DFT results

Compound & Space group & Case & Theory & Result \\
\hline
MgZn4S5 & R3m & -3.6% uniaxial deformation along [11-20] & optB88-vdW & calculated E_gap 2.3 eV \\
CuSb2Au & Cmmm & - & LDA & lowest zone-center optical phonon frequency (negative if imaginary) -31.66 cm⁻¹ \\
LiHS & Pmc2_1 & uniaxial ε_[010] = -3%, ε_⊥ = 0 & PBEsol & static dielectric constant ε_0 6 \\
CdZnSn2O6 & R3 & -2.25% biaxial strain in (10-10), no Poisson relaxation & PBE & m_e* 0.19 mₑ \\